Computed values

Task: estimate the AMSET without the carriers' screening of phonons (r²SCAN's bands fitted to HSE06's, with spin-orbit coupling) result for GaMg<sub>2</sub>AgSe<sub>4</sub> (I-42m).
Answer: electron mobility at 900 K (AMSET) 61 cm²/(V s), AMSET power factor at 900 K and optimal electron doping 4.8 μW/(cm K²), Seebeck coefficient calculated with AMSET at 900 K and an electron concentration of 10¹⁹ cm⁻³ -227 μV/K, zT_max (n-type, 900 K, assumed κ<sub>lat</sub>) 0.34, electron mobility μ<sub>e</sub> at 900 K along the second-highest-mobility axis (AMSET) 60 cm²/(V s) and 1/τ<sub>POP</sub> (electrons, pure crystal, 900 K) 131.7 per ps